| crystal | symmetry | method | average DOS within approximately ±0.2 eV of the Fermi level [states/eV per atom] | mean carrier speed at the Fermi energy [10⁵ m/s] | GH [GPa] | E_Hill [GPa] | stiffness matrix element C11 [GPa] | stiffness matrix element C12 [GPa] |
|---|---|---|---|---|---|---|---|---|
| BaMg2La | Fm-3m | DFT-r2SCAN | 0.999 | 3.417 | 14.32 | 35.88 | 31.79 | 20.37 |